First-principles data

compound, system, method, remark, result
(2×2)-O_hcp/Ru(0001) at θ_O = 0.25, "surface Ru atom (bonded to O and 9 Ru, and to In of the adsorbate; 1.2 Å below the adsorbate-free surface's top heavy atom; one of 3 alike) beside reacted InMe3 (split into CH3In (on Ru) and 2 × CH3 (on Ru)), θ = 0.99 nm⁻²", PBEsol ΔSCF on r²SCAN+rVV10 geometries, "its lab check passed, but had no case like this; other products may be lower", Ru 3d5/2 core-level binding energy relative to E_F (calibrated against one experimental peak) 279.90 eV; Ru 3d5/2 chemical shift referenced to the substrate's own Ru 3d5/2 line -0.09 eV
clean RuAl(110), "surface Ru atom (bonded to 6 Al and 4 Ru, and to O of the adsorbate; level with the adsorbate-free surface's top heavy atom; one of 4 alike) beside reacted O2 (split into 2 × O (on Al and Ru)), θ = 1.00 nm⁻²", RPBE ΔSCF on r²SCAN+rVV10 geometries, "its lab check passed, but had no case like this; its calibration, in a metal, may not carry over; other products may be lower", Ru 3d5/2 core-level binding energy relative to E_F (calibrated against one experimental peak) 278.61 eV